We ran PBEsol on Si: the Si(001) surface with 1 C, 1 Si, 1 Sn and 2 H added, structure d9dc2a and found that its energy from the start is -2.14 eV.